First-principles data

ordered Zn0.5Cd0.5Te [No. 160], V_Te^0 defect (next to 3 Cd and 1 Zn), vs. pure elements, 28 atoms/cell / PET-OMat-S (machine-learned potential) / formation energy E_f 2.06 eV
delta-MoN [No. 186], V_N^0 defect (site 2 of 2), N-rich environment, 32 atoms per supercell / DFT-LDA (remark: doubtful: it includes the strain energy of another functional's geometry) / formation energy E_f 3.16 eV